Calculated properties

Task: estimate the r2SCAN+rVV10 result for triclinic LaAt4 [P-1].
Answer: lanthanum electric field gradient (V_zz) -4.83 ×10²¹ V/m², asymmetry parameter η of the La EFG tensor 0.44, La quadrupolar coupling constant C_Q (absolute value) 24.0 MHz and max. NQR freq. (La) 5.05 MHz

Q: What does r2SCAN+U give for rhombohedral Fe3Cm(BO3)4 [R32]?
A: The iron electric field gradient (V_zz) is -1.50 ×10²¹ V/m² and the asymmetry parameter η of the Fe EFG tensor is 0.14.

Task: estimate the r²SCAN result for monoclinic CuAgAuZn3 [P2_1/m].
Answer: copper electric field gradient (V_zz) 1.44 ×10²¹ V/m², asymmetry parameter η of the Cu EFG tensor 0.29, Cu quadrupolar coupling constant C_Q (absolute value) 7.66 MHz, max. NQR freq. (Cu) 3.88 MHz, silver electric field gradient (V_zz) 3.32 ×10²¹ V/m² and asymmetry parameter η of the Ag EFG tensor 0.63

Task: estimate the r²SCAN result for monoclinic ZrTi2NiPd3As4 [Pm].
Answer: zirconium electric field gradient (V_zz) -2.77 ×10²¹ V/m², asymmetry parameter η of the Zr EFG tensor 0.04, Zr quadrupolar coupling constant C_Q (absolute value) 11.8 MHz, max. NQR freq. (Zr) 3.53 MHz, nickel electric field gradient (V_zz) 0.89 ×10²¹ V/m² and asymmetry parameter η of the Ni EFG tensor 0.17

Q: What does r2SCAN+U give for DyCrTeO6 [P-31c]?
A: The oxygen electric field gradient (V_zz) is 9.72 ×10²¹ V/m², the asymmetry parameter η of the O EFG tensor is 0.71, the O quadrupolar coupling constant C_Q (absolute value) is 6.02 MHz and the max. NQR freq. (O) is 1.67 MHz.

Task: estimate the r2SCAN+rVV10 result for LiLaBi2 [P4/nmm].
Answer: lithium electric field gradient (V_zz) 0.00 ×10²¹ V/m², lanthanum electric field gradient (V_zz) 6.20 ×10²¹ V/m², asymmetry parameter η of the La EFG tensor 0.00, La quadrupolar coupling constant C_Q (absolute value) 30.9 MHz and max. NQR freq. (La) 6.61 MHz

Q: What does r²SCAN give for Hf2TiIn3 [Cmmm]?
A: The hafnium electric field gradient (V_zz) is 13.2 ×10²¹ V/m², the asymmetry parameter η of the Hf EFG tensor is 0.10, the Hf quadrupolar coupling constant C_Q (absolute value) is 1076 MHz, the max. NQR freq. (Hf) is 230 MHz, the titanium electric field gradient (V_zz) is 2.40 ×10²¹ V/m² and the asymmetry parameter η of the Ti EFG tensor is 0.22.

Task: estimate the r²SCAN result for orthorhombic Y3CuAu2Cd2In [Amm2].
Answer: copper electric field gradient (V_zz) 1.34 ×10²¹ V/m², asymmetry parameter η of the Cu EFG tensor 0.45, Cu quadrupolar coupling constant C_Q (absolute value) 7.12 MHz, max. NQR freq. (Cu) 3.68 MHz, cadmium electric field gradient (V_zz) -2.81 ×10²¹ V/m² and asymmetry parameter η of the Cd EFG tensor 0.11

Q: What does r2SCAN+U give for Eu2VMoO6 [P-1]?
A: The vanadium electric field gradient (V_zz) is -6.01 ×10²¹ V/m², the asymmetry parameter η of the V EFG tensor is 0.36, the V quadrupolar coupling constant C_Q (absolute value) is 7.56 MHz, the max. NQR freq. (V) is 1.60 MHz, the molybdenum electric field gradient (V_zz) is -7.89 ×10²¹ V/m² and the asymmetry parameter η of the Mo EFG tensor is 0.41.

Q: What does r²SCAN give for orthorhombic V6PtGa [Amm2]?
A: The gallium electric field gradient (V_zz) is -1.11 ×10²¹ V/m², the asymmetry parameter η of the Ga EFG tensor is 0.14, the Ga quadrupolar coupling constant C_Q (absolute value) is 4.58 MHz and the max. NQR freq. (Ga) is 2.30 MHz.

Task: estimate the r2SCAN+rVV10 result for orthorhombic Sr4PdBi8 [Pmm2].
Answer: palladium electric field gradient (V_zz) -2.24 ×10²¹ V/m², asymmetry parameter η of the Pd EFG tensor 0.11, Pd quadrupolar coupling constant C_Q (absolute value) 35.7 MHz and max. NQR freq. (Pd) 10.7 MHz

Task: estimate the r2SCAN+rVV10 result for Na3Ca3AlSb4 [P63mc].
Answer: sodium electric field gradient (V_zz) -1.01 ×10²¹ V/m², asymmetry parameter η of the Na EFG tensor 0.77, Na quadrupolar coupling constant C_Q (absolute value) 2.53 MHz, max. NQR freq. (Na) 1.39 MHz, calcium electric field gradient (V_zz) 0.77 ×10²¹ V/m² and asymmetry parameter η of the Ca EFG tensor 0.86

Task: estimate the r2SCAN+rVV10 result for Tl2Ag2PuSe4 [C2/m].
Answer: thallium electric field gradient (V_zz) -3.65 ×10²¹ V/m², asymmetry parameter η of the Tl EFG tensor 0.01, silver electric field gradient (V_zz) 0.66 ×10²¹ V/m² and asymmetry parameter η of the Ag EFG tensor 0.61

Task: estimate the r²SCAN result for ScCmO4 [P4/mmm].
Answer: scandium electric field gradient (V_zz) 0.59 ×10²¹ V/m², asymmetry parameter η of the Sc EFG tensor 0.00, Sc quadrupolar coupling constant C_Q (absolute value) 3.15 MHz, max. NQR freq. (Sc) 0.674 MHz, oxygen electric field gradient (V_zz) 3.91 ×10²¹ V/m² and asymmetry parameter η of the O EFG tensor 0.91

Q: What does r²SCAN give for hexagonal Rb2PbSi3O9 [P6_3/m]?
A: The silicon electric field gradient (V_zz) is 3.27 ×10²¹ V/m² and the asymmetry parameter η of the Si EFG tensor is 0.81.

Q: What does r2SCAN+rVV10 give for triclinic C18H24Au2Cl2N8P2 [P-1]?
A: The phosphorus electric field gradient (V_zz) is -5.68 ×10²¹ V/m², the asymmetry parameter η of the P EFG tensor is 0.46, the chlorine electric field gradient (V_zz) is 15.3 ×10²¹ V/m², the asymmetry parameter η of the Cl EFG tensor is 0.03, the Cl quadrupolar coupling constant C_Q (absolute value) is 30.2 MHz and the max. NQR freq. (Cl) is 15.1 MHz.

Q: What does r2SCAN+rVV10 give for tetragonal Fr2AgCl4 [P4/mmm]?
A: The francium electric field gradient (V_zz) is 7.22 ×10²¹ V/m², the asymmetry parameter η of the Fr EFG tensor is 0.36, the silver electric field gradient (V_zz) is 5.53 ×10²¹ V/m², the asymmetry parameter η of the Ag EFG tensor is 0.00, the chlorine electric field gradient (V_zz) is 15.0 ×10²¹ V/m² and the asymmetry parameter η of the Cl EFG tensor is 0.19.

Q: What does r²SCAN give for monoclinic NaTlBaO3 [C2/c]?
A: The sodium electric field gradient (V_zz) is 0.93 ×10²¹ V/m², the asymmetry parameter η of the Na EFG tensor is 0.47, the Na quadrupolar coupling constant C_Q (absolute value) is 2.34 MHz, the max. NQR freq. (Na) is 1.21 MHz, the thallium electric field gradient (V_zz) is 20.3 ×10²¹ V/m² and the asymmetry parameter η of the Tl EFG tensor is 0.95.

Q: What does r2SCAN+rVV10 give for monoclinic Rb2NbI4Cl2 [C2/m]?
A: The rubidium electric field gradient (V_zz) is -0.96 ×10²¹ V/m², the asymmetry parameter η of the Rb EFG tensor is 0.37, the Rb quadrupolar coupling constant C_Q (absolute value) is 3.09 MHz, the max. NQR freq. (Rb) is 1.58 MHz, the niobium electric field gradient (V_zz) is 2.11 ×10²¹ V/m² and the asymmetry parameter η of the Nb EFG tensor is 0.15.

Q: What does r²SCAN give for orthorhombic SnTeO4 [Pnc2]?
A: The tin electric field gradient (V_zz) is -5.84 ×10²¹ V/m², the asymmetry parameter η of the Sn EFG tensor is 0.72, the tellurium electric field gradient (V_zz) is -33.4 ×10²¹ V/m² and the asymmetry parameter η of the Te EFG tensor is 0.28.

Task: estimate the r2SCAN+rVV10 result for Ba3LaInSe6 [R-3c].
Answer: selenium electric field gradient (V_zz) 12.4 ×10²¹ V/m² and asymmetry parameter η of the Se EFG tensor 0.20

Task: estimate the r²SCAN result for orthorhombic CaYPt [Pnma].
Answer: calcium electric field gradient (V_zz) -0.56 ×10²¹ V/m², asymmetry parameter η of the Ca EFG tensor 0.02, Ca quadrupolar coupling constant C_Q (absolute value) 0.553 MHz, max. NQR freq. (Ca) 0.118 MHz, yttrium electric field gradient (V_zz) 2.12 ×10²¹ V/m² and asymmetry parameter η of the Y EFG tensor 0.83

Task: estimate the r2SCAN+U result for monoclinic MnO(PO4) [C2/c].
Answer: manganese electric field gradient (V_zz) 2.78 ×10²¹ V/m², asymmetry parameter η of the Mn EFG tensor 0.28, Mn quadrupolar coupling constant C_Q (absolute value) 22.2 MHz, max. NQR freq. (Mn) 6.55 MHz, phosphorus electric field gradient (V_zz) 0.43 ×10²¹ V/m² and asymmetry parameter η of the P EFG tensor 0.09

Task: estimate the r²SCAN result for hexagonal TiMnB [P-62m].
Answer: titanium electric field gradient (V_zz) -0.28 ×10²¹ V/m², asymmetry parameter η of the Ti EFG tensor 0.01, Ti quadrupolar coupling constant C_Q (absolute value) 1.66 MHz, max. NQR freq. (Ti) 0.357 MHz, manganese electric field gradient (V_zz) 2.84 ×10²¹ V/m² and asymmetry parameter η of the Mn EFG tensor 0.62